Computed values

formula, functional, remark, theoretical insulator gap [eV]
a-Hf0.9Sc0.1O1.95 on an AlGaAs2 substrate, dielectric-dependent PBE0, a learned potential made the glass; this method failed its lab check, 6.061
a-Al0.5Si0.5O0.39N0.91 on a Si substrate, dielectric-dependent PBE0, a learned potential made the glass; this method failed its lab check, 4.909